{"formula": "second intermediate in the aqueous cleavage of the Si-O bond of Si(OH)3-OAl(OH)3⁻ (a cluster model of a silicate of Al) by F⁻", "case": "3 further explicit waters, etchant at 1 mol/L, associative path; at this point: adduct", "xc": "ωB97M-V/SMD//B3LYP-D4", "remark": "continuum solvation is poor at so high a charge", "bond order (Wiberg) of the Si–O linkage to the departing fragment": 0.46, "charge of the central Si in Knizia's intrinsic atomic orbital scheme [e]": 1.90, "IAO charge on the leaving O [e]": -0.86, "Wiberg bond order of the new Si–F bond": 0.48}